{"formula": "W(110) with 0.9 F per nm² on its terrace", "case": "etch step *W + *F → WF(g) (the W is an adatom, and takes F from the terrace), 1.13 nm² cell", "xc": "transition-state theory on rev-vdW-DF2//r2SCAN+rVV10", "remark": "not checked against measurements; a higher saddle may lie on the way; the products lie above the transition state; the saddle may be that of another motion", "log10 of the rate constant of crossing the barrier in s⁻¹ (25 °C)": 7.3, "log10 of the rate constant of crossing the barrier in s⁻¹ (250 °C)": 9.7, "log10 of the rate constant of crossing the barrier in s⁻¹ (600 °C)": 11.0}
{"formula": "AbA BaB AcA-stacked MoSe2/MoSe2/WSe2 heterotrilayer (bottom layer first)", "case": "site letters run upward, cations lowercase and anions uppercase, layers constrained to equal in-plane lattice constants", "xc": "optB86b-vdW", "remark": "not checked against measurements", "spacing between the facing atomic planes of layers 1 and 2 (from the bottom) [Å]": 3.172, "spacing between the facing atomic planes of layers 2 and 3 (from the bottom) [Å]": 3.186}
{"formula": "a free-standing (011) film of 8 cation layers cut from polar orthorhombic (Pca21) Hf0.5Zr0.5O2", "case": "polar axis c, Hf and Zr in alternate planes, with 1 × (3 O replaced by 2 N) on each face per 37 Å² cell", "xc": "one-shot HSE06 on r2SCAN+rVV10 orbitals and geometries", "remark": "not checked against measurements; includes the effect of the field from its faces' net charge", "excess energy per surface area (mean of both faces, relative to the crystal and free NH3 and H2O at 0 K) [J/m²]": 3.196, "energy relative to the bulk monoclinic (P21/c) phase and free NH3 and H2O at 0 K [meV per cation]": 1000.8}
{"formula": "B2H6 adsorption on Si(100)-2×1 with a single H on each atom of every dimer", "case": "adsorbed without dissociation, 0.85/nm²", "xc": "r2SCAN+rVV10", "shortest nonbonded distance from adsorbate B to surface H [Å]": 2.88, "largest change in B-H bond length on adsorption [Å]": 0.004}
{"formula": "a-SiO2 (4.1 OH/nm²)", "case": "reaction O-H* + Hf(NMe2)4 → O-Hf(NMe2)3* + HNMe2 (Hf(NMe2)4 = tetrakis(dimethylamido)hafnium) at a full inhibitor layer of 1,3-diisopropylimidazol-2-ylidene (bound by IiPr + H* → C9H17N2*; 0.7 per nm²), at a gas pressure of 10 Pa, in a 1.45 nm² simulation cell", "xc": "transition-state theory on r2SCAN+rVV10", "remark": "not checked against measurements; one patch of a glass that a learned potential made; the slab has a lower form; with estimated vibrations", "Arrhenius activation energy of desorption of the gaseous product (250 °C) [eV]": 0.50, "log10 of the prefactor of desorption of the gaseous product in s⁻¹ (250 °C)": 16.8, "log10 of the rate constant of desorption of the gaseous product in s⁻¹ (250 °C)": 12.0}
{"formula": "an O vacancy with added Cl near the interface of amorphous SiO2 on amorphous InGaZnO4 (model 2)", "case": "0.5 Å into the amorphous InGaZnO4 from interface 2", "xc": "r2SCAN", "remark": "one site in one model; shallow levels aren't counted; includes a wider rearrangement of the stack", "stable charge across the gap of amorphous InGaZnO4 [e]": 1}
{"formula": "an extra Rh atom in hydrogenated amorphous silicon carbonitride (SiCN:H) with 39% H", "case": "charge 0, mean over cells", "xc": "PBEsol on r2SCAN geometries", "remark": "not checked against measurements; the glass is a bond-switching model", "barrier to migrate 10 Å from its lowest site [eV]": 1.71}
{"formula": "the reaction Al(C2H5)F* → Al(C2H5)* + F* on Al/Rh-terminated RhAl(110)", "xc": "r2SCAN+rVV10//rev-vdW-DF2", "remark": "the same calculation in rev-vdW-DF2 missed its lab check", "activation barrier from the adsorbed reactant [eV]": 0.90}
{"formula": "vapor-phase conversion of CrO2Cl2 and Si2H6 into CrH(O)2Cl and SiH3SiH2Cl by exchange of ligands", "xc": "ωB97X-D3(BJ)", "remark": "a species has a lower, rearranged form", "Cr-H distance (new bond in the first product) [Å]": 1.55, "Cr-H Mayer bond order (new bond in the first product)": 0.83, "Hirshfeld charge on the Cr in the first product [e]": 0.69}
{"formula": "amorphous InGaZnO4 (cooled at 270 K/ps)", "case": "Ga atom (bonded to 4 O; 2.56 Å from the defect) at an O vacancy holding one H (charge +1; as H on metal; the missing O was bonded to 2 In and 2 Ga; nearest metals Ga at 1.9 Å, In at 2.2 Å, Ga at 2.6 Å, In at 2.8 Å and In at 3.5 Å)", "xc": "r2SCAN", "remark": "not checked against measurements; a learned potential made the glass; without the cell's charged background, about 0.2 eV higher per unit of positive charge; with the core hole its sign may differ", "initial-state Ga 1s binding-energy shift (relative to its element's mean in the defect-free film) [eV]": 0.07, "initial-state Ga 1s binding-energy shift (relative to the same atom without the defect) [eV]": 0.20}
{"formula": "hexafluorobutadiene adsorbed on bare Co(0001)", "case": "adsorbed without dissociation, 1.19/nm²", "xc": "r2SCAN+rVV10", "remark": "this method missed its lab check", "adsorption energy (negative if bound) [eV]": -1.68}
{"formula": "surface reaction Al(CH3)F_ads → Al(CH3)_ads + F_ads on single-crystal Rh(211)", "xc": "optB88-vdW//rev-vdW-DF2", "remark": "the same calculation in rev-vdW-DF2 missed its lab check", "activation barrier from the adsorbed reactant [eV]": 0.73}
{"formula": "pristine (100) surface of TiN", "case": "reaction Ru(EtCp)(dmpd) → Ru(EtCp)* + dmpd* (Ru(EtCp)(dmpd) = (2,4-dimethylpentadienyl)(ethylcyclopentadienyl)ruthenium) at a full inhibitor layer of acetylacetone (enol) (bound by Hacac → C5H7O2* + ½ H2; 3.4 per nm²), at a gas pressure of 10 Pa, in a 1.78 nm² simulation cell", "xc": "transition-state theory on rev-vdW-DF2//r2SCAN+rVV10", "remark": "not checked against measurements; a surface atom is drawn up, over an unknown barrier; from a constrained structure, not a true saddle; its electronic state is in doubt; the final products' energy is unknown; with estimated vibrations", "log10 of the net rate per site in s⁻¹, ignoring competing reactions (150 °C)": -81.8, "log10 of the net rate per site in s⁻¹, ignoring competing reactions (250 °C)": -66.4, "log10 of the net rate per site in s⁻¹, ignoring competing reactions (350 °C)": -56.0}
{"formula": "hydrogenated amorphous silicon carbonitride (SiCN:H) with 39% H (modelled as Si36N22C28H54)", "case": "reaction Si-CH3 + HF → Si-F + CH4 of one molecule with one Si-CH3 bond, lowest found in a search over such bonds", "xc": "rev-vdW-DF2 on r2SCAN+rVV10 geometries", "remark": "barely checked against measurements; the glass is a bond-switching model; probably about 0.2 eV too low, to judge by coupled cluster on molecules", "transition-state energy (relative to the free gas and the empty glass) [eV]": 1.01}
{"formula": "SiClF adsorbed on Si-terminated NiSi2(111)", "xc": "rev-vdW-DF2", "net Bader charge on the adsorbate [e]": -0.11, "work function change on adsorption (one adsorbate per 1.15 nm²) [eV]": 0.42, "highest harmonic wavenumber of the adsorbate [cm-1]": 799}
{"formula": "TiO2 (anatase, 8 f.u.) with Ta on 2 of the Ti sites and N on 2 of the O sites", "case": "lowest in energy of the arrangements tried, relaxed to σ_ij = 0, P2221 space group, ideal anatase frame with a ≤ b, one domain, fixed-strain response at 0 K", "xc": "PBEsol", "remark": "the same calculation in r2SCAN+rVV10 missed its lab check", "permittivity between fields of ±1 MV/cm (along b)": 66.2, "polarization induced by 1 MV/cm (along b) [μC/cm²]": 5.77, "energy density stored at 1 MV/cm (along b) [J/cm³]": 2.85}
{"formula": "dissociative electron attachment to gas-phase SiOCl(OH) yielding SiO(OH)⁻ + Cl", "xc": "r2SCAN-D4//ωB97X-D3(BJ)", "remark": "not checked against measurements", "thermochemical threshold energy at 0 K [eV]": 2.09}
{"formula": "one Cu atom on free-standing monolayer 1T-PtSe2 with one Pt vacancy", "xc": "HSE06+rVV10 on r2SCAN+rVV10 geometries", "remark": "not checked against measurements; may not be converged; a trap on the path costs more to leave; from below, a trap on the path costs more to leave; leaving the opening costs more; this method shows no barrier at that structure", "barrier to pass through the sheet from where it lands (from above) [eV]": -0.15}
{"formula": "a-TiO2 (4.1 OH/nm²)", "case": "RuO4 adsorbed, 1.46 nm² surface unit cell", "xc": "HSE06-D3(BJ)//r2SCAN+rVV10", "remark": "not checked against measurements; one patch of a glass that a learned potential made", "molecular adsorption energy (negative if bound) [eV]": -0.60}
{"formula": "surface reaction MoO2Cl_ads → MoO2_ads + Cl_ads on single-crystal Mo(111)", "xc": "harmonic transition-state theory on rev-vdW-DF2", "remark": "this method missed its lab check on barriers", "log10 of the forward rate constant in s⁻¹ (200 °C)": 10.3, "log10 of the forward rate constant in s⁻¹ (300 °C)": 10.8, "log10 of the forward rate constant in s⁻¹ (400 °C)": 11.1, "log10 of the backward rate constant in s⁻¹ (300 °C, per site at unit coverages)": 9.5}
{"formula": "dissociation of adsorbed AlH(CH3)2 into adsorbed AlH(CH3) and CH3 on mixed Al/Sc-terminated Al3Sc(111) precovered with 16.4 aluminum atoms per nm²", "case": "1.16 nm² surface supercell", "xc": "optB88-vdW//rev-vdW-DF2", "remark": "this method puts whole depositions too far uphill; the surface itself rearranges; the layer rearranges into a lower form than its reference; an adsorbed state may be short-lived", "reaction energy (each species adsorbed separately) [eV]": -0.36}
{"formula": "AlIr", "sg": "Pm-3m", "case": "Al randomly substituted for Ir, 11.8 defects per 100 lattice sites, i.e. 24% of the Ir sublattice", "xc": "PBEsol", "remark": "a cell changed shape, which a film might not allow", "density of states at the Fermi level [states/(eV atom)]": 0.29}
{"formula": "Ni diffusion along the Σ5 (001) twist grain boundary in fcc Cu", "xc": "r2SCAN", "remark": "this method missed its lab check; may depend on the cell's width", "migration barrier of the Ni interstitial or interstitialcy (along [310]) [eV]": 0.31, "migration barrier of the Ni interstitial or interstitialcy (along [-130]) [eV]": 0.31}
{"formula": "Os2LuSi2", "sg": "I4/mmm", "xc": "PBEsol + Boltzmann transport", "remark": "the same calculation in r2SCAN missed its lab check", "electron mean free path at 295 K, as ρλ over the phonon-limited resistivity (along a) [nm]": 6.88, "electron mean free path at 295 K, as ρλ over the phonon-limited resistivity (along c) [nm]": 6.29, "current-weighted electron mean free path at 295 K (along a) [nm]": 7.47, "current-weighted electron mean free path at 295 K (along c) [nm]": 6.60}